amorphous InGaZnO4 of low density (5.53 g/cm³), Zn atom (neighbours O at 1.90, 1.94 and 2.23 Å; H at 1.60 Å; nearest metal Zn at 2.84 Å; 1.6 Å from the defect) at interstitial H (charge -1; as H on metal; nearest metals Zn at 1.6 Å, Zn at 2.0 Å, Zn at 2.6 Å, Ga at 3.1 Å and Ga at 3.2 Å) by r2SCAN ΔSCF (remark: not checked against measurements; a learned potential made the glass; usually not the lowest form at this charge; without the cell's charged background, about 0.2 eV higher per unit of positive charge) -> Zn 2p core-level binding energy shift relative to the Zn average in the defect-free film -0.33 eV
a-GaZnO (Ga:Zn = 1:5), nearest metal to an H on metal at an O vacancy holding one H (charge +1) by LAK ΔSCF on r2SCAN geometries (remark: not checked against measurements; a learned potential made the glass; without the cell's charged background, about 0.2 eV higher per unit of positive charge; some sites include a lasting rearrangement of the glass) -> ΔE_B(Zn 2p) relative to the Zn average in the defect-free film (mean of 4 sites where the atom is Zn) 0.33 eV, Zn 2p XPS binding-energy shift from the element's average in the defect-free film (lowest of 4 sites occupied by Zn) 0.02 eV, ΔBE(Zn 2p) relative to the Zn mean in the defect-free film (max of 4 Zn sites) 0.67 eV
amorphous SiO2/amorphous InGaZnO4 heterostructure, Zn atom (bonded to 1 H at 1.90 Å and 3 O at 1.91 to 1.99 Å; bonded to the added H; 1.1 Å into the amorphous InGaZnO4 from the interface) at an O vacancy with added H (charge +1; 0.4 Å into the amorphous SiO2 from the interface) in a stack by HSE06 ΔSCF (remark: atoms' shifts narrowly missed their lab check; one small model of the interface) -> Zn 2p XPS peak shift toward higher binding energy from the average position inside the amorphous InGaZnO4 before the defect is introduced 0.68 eV
a-InZnO (In:Zn = 1:3), Zn atom (with a share of the trapped electrons; neighbours O at 1.98, 1.99 and 2.06 Å; nearest metal Zn at 2.51 Å; 1.91 Å from the defect) at an O vacancy (charge 0; the missing O was bonded to 4 Zn; nearest metals Zn at 1.5 Å, Zn at 1.9 Å, Zn at 2.2 Å, Zn at 2.3 Å and Zn at 3.3 Å) by LAK ΔSCF on r2SCAN geometries (remark: not checked against measurements; a learned potential made the glass; includes a lasting rearrangement of the glass) -> Zn 2p core-level binding energy shift relative to the Zn average in the defect-free film -0.15 eV
wurtzite ZnO [P63mc], F on O's site next to S on O's site, charge +1, atom: Zn with 2 O at 1.91 Å, 1 F at 2.17 Å and 1 S at 2.22 Å, 2.2 Å from the defect by PBEsol ΔSCF on r2SCAN geometries (remark: such values missed their lab check, which had only other elements) -> E_B(Zn 2p) − E_B(Zn 2p, perfect crystal) 1.02 eV
amorphous HfO2 on amorphous In3GaZn2O8, Zn atom (bonded to 3 O at 1.87 to 2.06 Å and 1 N at 1.94 Å; bonded to the added N; 1.3 Å into the amorphous In3GaZn2O8 from the interface) at N on O's site with added H (charge +2; 1.6 Å into the amorphous In3GaZn2O8 from the interface) in a stack by PBEsol ΔSCF on HSE06 geometries (remark: atoms' shifts narrowly missed their lab check; one small model of the interface; includes a wider rearrangement of the stack; a lower structure may be missing) -> Zn 2p core-level shift relative to the same atom in the defect-free structure 0.06 eV, Zn 2p ΔBE, initial-state part (with defect minus without, same atom) 0.18 eV, core-hole screening contribution to the Zn 2p shift with respect to the same atom in the absence of the defect -0.12 eV
amorphous multicomponent oxide with In, Ga and Zn cations in a mole ratio of 2:1:2, Zn atom (neighbours O at 1.94, 2.04, 2.07, 2.11 and 2.24 Å; nearest metal Zn at 2.78 Å), undefected host, quenched structure no. 3 by HSE06 ΔSCF on r2SCAN geometries (remark: not checked against measurements; a learned potential made the glass) -> Zn 2p core-level binding energy shift relative to the Zn average in the defect-free film -0.10 eV
amorphous multicomponent oxide with In, Ga and Zn cations in a mole ratio of 2:1:3, Zn atom (with a share of the trapped electrons; neighbours O at 2.04, 2.04 and 2.07 Å; nearest metal Zn at 2.43 Å; 3.61 Å from the defect) at interstitial H (charge -1; as a hydroxyl; nearest metals Zn at 2.3 Å, Zn at 2.4 Å, Zn at 2.5 Å, In at 2.5 Å and Zn at 2.7 Å) by r2SCAN ΔSCF (remark: not checked against measurements; a learned potential made the glass; it may ionize in a larger cell; metals trap two of the electrons, and in HSE06 such forms are almost never as stable as charge +1; includes a lasting rearrangement of the glass; without the cell's charged background, about 0.2 eV higher per unit of positive charge) -> Zn 2p core-level binding energy shift relative to the Zn average in the defect-free film -0.40 eV
amorphous In-Ga-Zn oxide (In:Ga:Zn = 1:1:2), Zn atom (neighbours O at 1.91, 1.96 and 1.99 Å; H at 1.69 Å; nearest metal Zn at 2.87 Å; 1.69 Å from the defect) at interstitial H (charge -1; as H on metal; nearest metals Zn at 1.7 Å, Zn at 1.7 Å, Zn at 2.7 Å, In at 2.9 Å and Zn at 3.0 Å) by r2SCAN ΔSCF (remark: not checked against measurements; a learned potential made the glass; usually not the lowest form at this charge; without the cell's charged background, about 0.2 eV higher per unit of positive charge) -> Zn 2p core-level binding energy shift relative to the Zn average in the defect-free film -0.09 eV
amorphous In-Zn oxide (In:Zn = 1:1), Zn atom (neighbours O at 1.95, 1.96, 2.00 and 2.12 Å; nearest metal Zn at 2.82 Å), defect-free, quenched sample 1 by LAK ΔSCF on r2SCAN geometries (remark: not checked against measurements; a learned potential made the glass) -> Zn 2p core-level binding energy shift relative to the Zn average in the defect-free film 0.25 eV
a-GaZnO (Ga:Zn = 1:2), Zn atom (neighbours O at 2.00, 2.02, 2.12, 2.16 and 2.17 Å; nearest metal Zn at 2.82 Å), undefected host, quenched structure no. 2 by LAK ΔSCF on r2SCAN geometries (remark: not checked against measurements; a learned potential made the glass) -> Zn 2p core-level binding energy shift relative to the Zn average in the defect-free film 0.05 eV
amorphous In-Ga-Zn oxide (In:Ga:Zn = 1:3:2), Zn atom (with a share of the trapped electrons; neighbours O at 1.96, 2.05 and 2.07 Å; nearest metal In at 2.67 Å; 2.99 Å from the defect) at interstitial H (charge -1; as a hydroxyl; nearest metals Ga at 2.4 Å, Zn at 2.6 Å, In at 2.9 Å, Zn at 3.0 Å and Zn at 3.0 Å) by LAK ΔSCF on r2SCAN geometries (remark: not checked against measurements; a learned potential made the glass; metals trap two of the electrons, and in HSE06 such forms are almost never as stable as charge +1; includes a lasting rearrangement of the glass; without the cell's charged background, about 0.2 eV higher per unit of positive charge) -> Zn 2p core-level binding energy shift relative to the Zn average in the defect-free film 0.13 eV
a-InZnO (In:Zn = 1:5), Zn atom (with a share of the trapped electrons; neighbours O at 2.01, 2.05 and 2.21 Å; nearest metal Zn at 2.68 Å; 2.54 Å from the defect) at interstitial H (charge -1; as a hydroxyl; nearest metals In at 2.3 Å, Zn at 2.4 Å, Zn at 2.5 Å, Zn at 2.5 Å and Zn at 2.6 Å) by r2SCAN ΔSCF (remark: not checked against measurements; a learned potential made the glass; metals trap two of the electrons, and in HSE06 such forms are almost never as stable as charge +1; without the cell's charged background, about 0.2 eV higher per unit of positive charge) -> Zn 2p core-level binding energy shift relative to the Zn average in the defect-free film 0.52 eV
amorphous multicomponent oxide with In, Ga and Zn cations in a mole ratio of 4:2:3, Zn atom (neighbours O at 1.98, 2.01, 2.03 and 2.05 Å; nearest metal Zn at 3.14 Å; 2.38 Å from the defect) at interstitial H (charge +1; as a hydroxyl; nearest metals Zn at 2.3 Å, Zn at 2.4 Å, Zn at 2.4 Å, In at 2.5 Å and Ga at 3.0 Å) by r2SCAN ΔSCF (remark: not checked against measurements; a learned potential made the glass; without the cell's charged background, about 0.2 eV higher per unit of positive charge) -> Zn 2p core-level binding energy shift relative to the Zn average in the defect-free film 0.71 eV